Computed values

crystal & space group & case & functional & remark & magnetic moment [μB per atom] \\
\hline
monoclinic NbCo3NiAg intermetallic & Cm, #8 & Cm ordering, 33% unlike pairs & PBEsol & - & 0.31 \\
rhombohedral nickel cobalt hafnium oxide NiCo2HfO6 & R3, #146 & under biaxial strain of +0.8% in the (0001) plane & PBEsol+U & doubtful: the run may have ended in a false, metastable or unconverged electronic or spin state & 0.36 \\
ZrCrSe4 & P2/m & - & LDA & - & 0.37 \\
orthorhombic Ti2Ag3 intermetallic & Cmcm, #63 & - & HSE06 & - & 0.51 \\
Pt7Ni & Fm-3m & -3% uniaxial strain along [111] & HSE06 & - & 0.44 \\
tetragonal Fe4CoNi15 intermetallic & P4/mmm, #123 & - & vdW-DF2 & - & 1.08 \\
trigonal magnesium nickel oxide Mg2NiO3 & P-3m1, #164 & - & LDA & - & 0.33 \\
cubic Co4P6N12O & I-43m, #217 & - & BEEF-vdW & not the ground state & 0.52 \\